Simulation summary

compound; symmetry; system; lab value; functional; computed band gap [eV]
full-Heusler HfPd₂Sn; -; -1.6% (001) biaxial strain; -; BEEF-vdW; 0.00
InAl3P3As; Amm2; at 0.5 GPa; -; DD-RSH-CAM; 1.61
AlN; R3m; at 2.5 GPa; AlN (wurtzite, P63mc) at ambient pressure: band gap = 6.0 eV (300 K); DFT (r2SCAN); 4.48
In3AlN3Sb; P3m1; -; -; hybrid DFT (HSE06); 0.00
Rh₈PdPt; P4/m; -; -; hybrid DFT (HSE06); 0.00
AuAgCl6; P312; -; -; SCAN+rVV10; 0.29
Ag₄Zn₂InGa; Cmmm; -; -; OFR2; 0.00
red lead (Pb₃O₄); Pbam; -; Pb3O4 (P42/mbc): band gap = 2.1 eV (diffuse reflectance spectroscopy); DFT (PBEsol); 0.93
Y₂AlInI₈; P1̄; -; -; r²SCAN+rVV10; 0.94
Co₂RhAl₃; P4/mmm; -; -; AM05; 0.00
PtIn2; Fm-3m; +2.25% uniaxial strain along [110]; -; HSE03+SOC; 0.00
In2Ga2STe3; Pm; -; -; MGGAC; 1.10
Rb2Te5; C2/m; on the lattice of Cs2Te5; -; HSEsol; 1.03
Nb₂Co; I4/mcm; -3% (110) biaxial strain; -; hybrid DFT (HSE06); 0.00
β-lead dioxide; -; +1% (110) biaxial strain; unstrained PbO2 (β, P42/mnm): optical gap = 1.7 eV; hybrid DFT (HSE06); 0.20
InTlAl₃Sb₅; Imm2; -; -; r²SCAN+SOC; 0.41
Ga₃AsSb₂; P4̄m2; -; -; r²SCANh; 0.77
Hf₂ZrTiO₈; Cmm2; -1.2% (001) biaxial strain; -; DFT (r2SCAN); 3.03
BeCd₂ZnS₄; R3m; uniaxially strained by -1.2% along [112̄0]; -; hybrid DFT (HSE06); 2.55
potassium oxide (K₂O); Pnma; -; -; PBE0; 4.41
AlSiS3; C2/m; -; -; HSE06+D3(BJ); 1.98
MgZn5S2Se4; Cm; -; -; r²SCAN0; 3.76
chalcopyrite zinc tin nitride; -; ε = +2% along [001], all other strain components zero; -; hybrid DFT (HSE06); 1.08
Ga₃NO₃; R3̄m; keeping the Al₃NO₃ lattice; -; HISS; 5.34
ScAlN₂; P4̄m2; -1% (001) biaxial strain; -; GW (G₀W₀@HSE06); 3.74
A15 V₃Au; Pm3̄n; +2.4% (001) biaxial strain; unstrained V3Au (A15, Pm-3n): band gap = 0 eV (a metal, no gap); hybrid DFT (HSE06); 0.00
RbAg₂F₃; Immm; -; -; DFT (r2SCAN); 0.72
Y₃Ru₂In; P4/mmm; -1% (110) biaxial strain; -; hybrid DFT (HSE06); 0.00
Ag₂In₂Zr₂TeSe₅; Pm; -; -; MGGAC; 0.58
Rb₂PdAuF₆; Fm3̄m; -; -; DFT (PBEsol); 0.00
Hf₂IrNi₃; R3̄m; -; -; hybrid DFT (HSE06); 0.00
NaCuC2; P4/mmm; +1% biaxial strain in the (110) plane; -; r²SCANh; 1.80